{"compound": "atomic H adsorbed on Ir(211) precovered with 5.5 O per nm²", "system": "1.09 nm² cell", "method": "rev-vdW-DF2", "d_min(H–Ir), adsorbate H to surface Ir [Å]": 1.77}